{"compound": "triclinic PdC8O2N2H10I2", "space_group": "P-1", "method": "r²SCAN+rVV10", "N 2p electron count per atom (filled states)": 3.0, "N 2p-band center vs. VBM (occupied states) [eV]": -6.58, "H 1s electron count per atom (filled states)": 0.7, "H 1s-band center vs. VBM (occupied states) [eV]": -6.59, "Pd 4d electron count per atom (filled states)": 9.0, "Pd 4d-band center vs. VBM (occupied states) [eV]": -2.08}
{"compound": "tetragonal SrCdIn2Cl6", "space_group": "P4mm", "method": "r²SCAN+rVV10", "Cd 4d electron count per atom (filled states)": 10, "Cd 4d-band center vs. VBM (occupied states) [eV]": -7.08, "In 5s electron count per atom (filled states)": 1.9, "In 5s-band center vs. VBM (occupied states) [eV]": -1.66, "In 5p electron count per atom (filled states)": 0.7, "Cl 3p electron count per atom (filled states)": 5.7}